Simulation summary

ordered ZnS0.75Te0.25 (space group Cm, monoclinic) was studied in revPBE, where its theoretical band gap equals 0.84 eV.